According to r2SCAN + SOC, Sn3Ba2Sb6 (Pnma) has a SOC-induced valence-band spin splitting of 0.00 meV, a valence-band spin-splitting strength α_v of 0.00 eV Å, a CB spin splitting of 0.00 meV and a conduction band spin splitting parameter α_c of 0.00 eV Å.

According to r2SCAN + SOC, SrThC3N6 (R3) has a SOC-induced valence-band spin splitting of 17 meV, a CB spin splitting of 0.00 meV and a conduction band spin splitting parameter α_c of 0.06 eV Å.

At the r2SCAN + SOC level, HfC2N4 (Pbcn) shows a SOC-induced valence-band spin splitting of 0.00 meV, a valence-band spin-splitting strength α_v of 0.00 eV Å, a CB spin splitting of 0.00 meV and a conduction band spin splitting parameter α_c of 0.00 eV Å.

At the r2SCAN + SOC level, CsTlI2 (P4/mmm) shows a SOC-induced valence-band spin splitting of 0.00 meV, a valence-band spin-splitting strength α_v of 0.00 eV Å, a CB spin splitting of 0.00 meV and a conduction band spin splitting parameter α_c of 0.00 eV Å.

According to r2SCAN + SOC, Ba3Ga3TaSi2O14 (P321) has a SOC-induced valence-band spin splitting of 0.00 meV, a CB spin splitting of 0.00 meV and a conduction band spin splitting parameter α_c of 0.06 eV Å.

According to r2SCAN + SOC, AgYTeS (P21) has a SOC-induced valence-band spin splitting of 17 meV, a valence-band spin-splitting strength α_v of 0.39 eV Å and a CB spin splitting of 8 meV.

According to r2SCAN + SOC, PbSr2Te3 (Immm) has a SOC-induced valence-band spin splitting of 0.00 meV, a valence-band spin-splitting strength α_v of 0.00 eV Å, a CB spin splitting of 0.00 meV and a conduction band spin splitting parameter α_c of 0.00 eV Å.

At the r2SCAN + SOC level, ZrSrN2 (I41/amd) shows a SOC-induced valence-band spin splitting of 0.00 meV, a valence-band spin-splitting strength α_v of 0.00 eV Å, a CB spin splitting of 0.00 meV and a conduction band spin splitting parameter α_c of 0.00 eV Å.

At the r2SCAN + SOC level, Sr2BaNa3Sb2As (Amm2) shows a SOC-induced valence-band spin splitting of 0.00 meV, a valence-band spin-splitting strength α_v of 0.16 eV Å and a CB spin splitting of 0.00 meV.

At the r2SCAN + SOC level, Au5Cs7O2 (Immm) shows a SOC-induced valence-band spin splitting of 0.00 meV, a valence-band spin-splitting strength α_v of 0.00 eV Å, a CB spin splitting of 0.00 meV and a conduction band spin splitting parameter α_c of 0.00 eV Å.

According to r2SCAN + SOC, C6H16Cl2N2 (P21/c) has a SOC-induced valence-band spin splitting of 0.00 meV, a valence-band spin-splitting strength α_v of 0.00 eV Å, a CB spin splitting of 0.00 meV and a conduction band spin splitting parameter α_c of 0.00 eV Å.

According to r2SCAN + SOC, LiTlC2O6 (R-3) has a SOC-induced valence-band spin splitting of 0.00 meV, a valence-band spin-splitting strength α_v of 0.00 eV Å, a CB spin splitting of 0.00 meV and a conduction band spin splitting parameter α_c of 0.00 eV Å.

At the r2SCAN + SOC level, Ba2Se3 (I41md) shows a SOC-induced valence-band spin splitting of 6 meV and a CB spin splitting of 7 meV.

According to r2SCAN + SOC, CuAg2Br2Cl (Cmc21) has a SOC-induced valence-band spin splitting of 8 meV, a CB spin splitting of 0.00 meV and a conduction band spin splitting parameter α_c of 0.06 eV Å.

At the r2SCAN + SOC level, AlH3 (R-3c) shows a SOC-induced valence-band spin splitting of 0.00 meV, a valence-band spin-splitting strength α_v of 0.00 eV Å, a CB spin splitting of 0.00 meV and a conduction band spin splitting parameter α_c of 0.00 eV Å.

At the r2SCAN + SOC level, ZnTl2Br4 (P21/m) shows a SOC-induced valence-band spin splitting of 0.00 meV, a valence-band spin-splitting strength α_v of 0.00 eV Å, a CB spin splitting of 0.00 meV and a conduction band spin splitting parameter α_c of 0.00 eV Å.